Cs2CdNiF6 (cesium cadmium nickel fluoride) in No. 225, neutral F-site vacancy (V(F)), 30 atoms/cell | DFT-PBEsol (remark: not the ground state) | calculated E_LUMO − E_HOMO 0.000 eV
pyrochlore lanthanum stannate | optB88-vdW | calculated max. energy gap near E_F 2.977 eV | calculated E_LUMO − E_HOMO 2.977 eV; vs measured: band gap = 4.3 eV (pyrochlore)
MoWSi3C5 in No. 160, B on the C site (B(C)) (next to 1 Mo and 3 Si), 1-in-20 replacement | PET-OMat-S (machine-learned potential) | substitution energy E_sub 1.18 eV
Si8C7Ge in No. 38, neutral Ge-on-Si antisite (Ge(Si)) (site 1 of 4), 32-site supercell, all Δμ = 0 relative to the elemental phases | DFT-PBEsol | formation energy E_f 0.95 eV
intermetallic Cr5MnRh6 in No. 65 | SevenNet-l3i5 (machine-learned potential) (remark: not the ground state) | formation enthalpy -0.13 eV atom⁻¹
MnIr3 in I4/mmm, neutral Ir vacancy (site 2 of 2), 32-atom cell, Mn-rich | r2SCAN+rVV10 (remark: doubtful: it includes the strain energy of another functional's geometry) | formation energy E_f 1.92 eV
La4HfAs5 (lanthanum hafnium arsenide) in No. 79, (100) face, thickness t = 14.1 Å | DFT-r2SCAN | γ_surf 0.92 J/m2
intermetallic Mg2Ga2Al3 in No. 12, In on the Ga site (In(Ga)), 1-in-8 replacement | DFT-HSE06 | density of states within about 0.4 eV of the Fermi energy 0.260 states/eV per atom
AgRb5O2Te in No. 123, Cd on the Ag site (Cd(Ag)), 1-in-4 replacement | DD-PBE0 | calculated max. energy gap near E_F 1.994 eV | net spin magnetization integrated over the cell 1 μB | highest spin moment of any atom 0.065 μB
Ca2NH (calcium nitride hydride) in No. 227, neutral Ca-site vacancy (V(Ca)), 32 atoms/cell | PBEsol0 | calculated E_LUMO − E_HOMO 1.302 eV | net spin magnetization integrated over the cell 2 μB | highest spin moment of any atom 0.612 μB
Zr2InC (zirconium indium carbide) in No. 166, Mg on the In site (Mg(In)), 1-in-7 replacement | HISS | density of states within about 0.4 eV of the Fermi energy 0.269 states/eV per atom
intermetallic Pt4Ag, (101) film, around 10 Å thick, {531} surface in the parent cubic setting, substitutional Rh on the outermost Pt sites | DFT-PBEsol (remark: doubtful) | highest spin moment of any atom 0.131 μB